zinc monoselenide, defect pair of a selenium-site vacancy and zinc-site lithium, charge +1, atom: Li with 3 Se at 2.42 Å, part of the defect
functional: HSE06 ΔSCF on r2SCAN geometries
remark: such values missed their lab check, which had only other elements
Li 1s XPS chemical shift vs. Li on the Zn site (q = -1): 1.42 eV